Simulation summary

DFT-HSE06 predicts that TlIrTe2 (space group P-3m1) has a calculated band gap of 0.00 eV.